Calculated properties

HSE06 on r2SCAN+rVV10 geometries predicts that a 5-layer stack of MoS2 in AbA BcB CaC BcB CbC stacking (sites lettered from the bottom, anions in capitals) (remark: not checked against measurements) has a conduction band minimum relative to the vacuum above (at K) of -4.265 eV, a share of the conduction band minimum on layer 1 from the bottom of 100 %, a share of the conduction band minimum on layer 2 from the bottom of 0.00 %, a share of the conduction band minimum on layer 3 from the bottom of 0.00 %, a share of the conduction band minimum on layer 4 from the bottom of 0.00 % and a share of the conduction band minimum on layer 5 from the bottom of 0.00 %.
transition-state theory on optB88-vdW//r2SCAN+rVV10 predicts that the reaction triazole → C2H2N3* + H* (by C-H scission; triazole = 1,2,4-triazole) on bare Mo(110) (1.12 nm² cell, gas at 10 Pa) (remark: r2SCAN+rVV10 missed its lab check on sticking probabilities; with estimated vibrations) has a log10 of the rate constant of the reaction from the adsorbed state in s⁻¹ (250 °C) of 6.3.
r2SCAN+rVV10 predicts that a free-standing (100) film of 5 cation layers cut from cubic (Fm-3m) ZrO2 (bare, held to its symmetry) (remark: not checked against measurements; keeps its phase only while its symmetry is held) has a mean bond length of O bound to 2 cations (at the surface) of 2.04 Å, a mean Bader charge of O bound to 2 cations (at the surface) of -1.26 e, a mean bond length of O bound to 4 cations (at the surface) of 2.24 Å and a mean Bader charge of O bound to 4 cations (at the surface) of -1.35 e.
harmonic transition-state theory on optB88-vdW//rev-vdW-DF2 predicts that CH3CH2C(O)CHCCHCHCH* → CH3CHC(O)CHCCHCHCH* + H* on Ru(0001) (remark: the same calculation in rev-vdW-DF2 missed its lab check on barriers) has a log10 of the forward rate constant in s⁻¹ (200 °C) of 10.8, a log10 of the forward rate constant in s⁻¹ (300 °C) of 11.1, a log10 of the forward rate constant in s⁻¹ (400 °C) of 11.4 and a log10 of the backward rate constant in s⁻¹ (300 °C, per site at unit coverages) of 6.5.
B2GP-PLYP-D3(BJ)//ωB97X-D3(BJ) gives the H-loss channel forming RuF3⁻ in DEA to gaseous RuHF3 (remark: not checked against measurements; a ground state's spin is unsure) a thermochemical threshold energy at 0 K of -0.79 eV.
transition-state theory with Eckart tunneling on PW6B95-D3(BJ)//ωB97X-D3(BJ) predicts that the gas-phase protolysis BCl3 + HN(CH3)2 → BCl2N(CH3)2 + HCl (remark: the same calculation in ωB97M-V missed its lab check on rates; overstated, as the saddle lies below the reactants) has a log10 of the rate constant in cm³ molecule⁻¹ s⁻¹ (100 °C, high-pressure limit) of -14.7, a log10 of the rate constant in cm³ molecule⁻¹ s⁻¹ (200 °C, high-pressure limit) of -14.7, a log10 of the rate constant in cm³ molecule⁻¹ s⁻¹ (300 °C, high-pressure limit) of -14.6 and a log10 of the rate constant in cm³ molecule⁻¹ s⁻¹ (400 °C, high-pressure limit) of -14.5.
r2SCAN+rVV10 predicts that a substrate-free Hf0.5Zr0.5O2 film with a thickness of 12 cation layers, cut parallel to the (101) plane of the polar Pca21 crystal (polar axis c, Hf and Zr in alternate planes, 1×2 cell, with 1 × (O²⁻ added on the positive face and O²⁻ taken off on the negative face) per 74 Å² cell) (remark: not checked against measurements) has a surface stress along the cell's 5.04 Å edge (positive if tensile) of -1.39 N/m, a surface stress perpendicular to the cell's 5.04 Å edge (positive if tensile) of 4.04 N/m and a magnitude of the shear surface stress along the cell's 5.04 Å edge of 0.59 N/m.
harmonic transition-state theory on r2SCAN+rVV10//rev-vdW-DF2 predicts that the reaction NH* + O* → OH* + N* on Si-terminated hexagonal MoSi2(10-11) (remark: the same calculation in rev-vdW-DF2 missed its lab check on barriers) has a log10 of the forward rate constant in s⁻¹ (200 °C, per site at unit coverages) of 3.7, a log10 of the forward rate constant in s⁻¹ (300 °C, per site at unit coverages) of 5.4, a log10 of the forward rate constant in s⁻¹ (400 °C, per site at unit coverages) of 6.6 and a log10 of the backward rate constant in s⁻¹ (300 °C, per site at unit coverages) of 12.8.
r2SCAN meta-GGA gives a free-standing 0.63 nm thick (110) film of RhAl in Pm-3m (3 atomic layers) (remark: not checked against measurements) an excess energy over the bulk crystal (0 K) of 0.537 eV/atom and an excess energy per nominal surface area (0 K) of 2.06 J/m².
r2SCAN ΔSCF gives an O atom (neighbours Ga at 1.92 Å (which has 4 O), Ga at 1.93 Å (4 O), In at 2.14 Å (5 O); 2.51 Å from the defect) at an O vacancy (charge +2; the missing O was bonded to 1 In and 3 Ga; nearest metals Ga at 2.2 Å, In at 2.3 Å, Ga at 2.5 Å, Ga at 2.6 Å and Ga at 3.0 Å) in amorphous In-Ga-Zn oxide (In:Ga:Zn = 1:3:2) (remark: not checked against measurements; a learned potential made the glass; without the cell's charged background, about 0.2 eV higher per unit of positive charge) a core-level O 1s binding-energy shift (relative to its element's mean in the defect-free film) of 0.65 eV.
HSE06 hybrid DFT gives a P dopant on an O site in monoclinic IGZO in P2/m (Ga and Zn ordered in rows, charge +2, spin 1/2, on the O site with 2 Ga and 2 Zn at a mean 2.03 Å, about C1 symmetry, nucleus: O with 1 Ga at 1.96 Å and 3 In at 2.18 to 2.33 Å, 2.77 Å from the atom with the most spin) (remark: this charge is never the stable one) a principal ¹⁷O hyperfine value (smallest in size) of -3.27 MHz, a principal ¹⁷O hyperfine value (middle in size) of -3.56 MHz, a principal ¹⁷O hyperfine value (largest in size) of -22.2 MHz and a core-polarization part of the isotropic ¹⁷O hyperfine coupling of 5.00 MHz.
RPBE-D3//r2SCAN+rVV10 predicts that NF3 on β-Si3N4(0001) with surface coverages of 6.0 OH/nm² and 6.0 NH/nm² (coverage 0.67 per nm², intact) (remark: not checked against measurements; the surface is metastable, as it has a lower form) has an adsorption energy (negative if bound) of -0.12 eV.